compound; case; method; remark; result
p(2×2)-reconstructed Si(100) slab (initially adsorbate-free, tilted dimers) with F added at a surface density of 8.5 nm⁻²; recoil ejection of SiF2 from the surface, outward momentum normal to the surface imparted to the entire SiF₂ moiety, attached via 2 Si–Si bonds with its Si lying 1.49 Å beneath the topmost atom, 1.18 nm² simulation cell, 0 K; r2SCAN; this method missed its lab check on differences between elements' cohesive energies; frozen-atom removal energy (to take neutral SiF2 far away with every atom frozen) 3.44 eV
cleavage of the Si–C bond in Si(OSiH₃)(OH)₂-CH₃, a molecular model of low-k organosilicate glass, by the HF₂⁻ ion in water; plus 3 explicit H2O, etchant conc. 1 M, proceeding associatively; PBE0-D3(BJ)/SMD//B3LYP-D4; "this method missed its lab check; the change with temperature is unreliable"; log10 of the Eyring rate per bond in s⁻¹ (80 °C, 1 mol/L of etchant) -12.0
Ce:HfO₂ in the monoclinic P21/c structure at 6.25% cation substitution, the dopants filling consecutive adjacent cation planes normal to the polar phase's c axis; Hf₃₀Ce₂O₆₄ supercell, zero stress; r2SCAN+rVV10; not checked against measurements; energy relative to the polar Pca21 phase -26.7 meV per formula unit
polar orthorhombic (Pca21) HfO2 with Ca on 3.12% of the cation sites and compensating vacancies on 1.56% of the O sites; (111) film at +2% biaxial strain, one quasi-random Hf31CaO63 cell, uniform polarization reversal with oxygen crossing the cation planes, through Pbcm; PBEsol; "the same calculation in r2SCAN+rVV10 missed its lab check; real films switch at far lower fields"; "intrinsic coercive field from the path's steepest slope (forward) 20.0 MV/cm; intrinsic coercive field from the path's steepest slope (backward) 18.4 MV/cm"